{"formula": "monoclinic BiTaO5", "sg": "Cc", "xc": "G0W0 from r²SCAN (with r²SCAN's spin-orbit coupling added)", "theoretical least direct gap by G0W0 with spin-orbit coupling [eV]": 2.21, "theoretical excess of the least direct gap over the band gap by G0W0 with spin-orbit coupling [eV]": 0.00}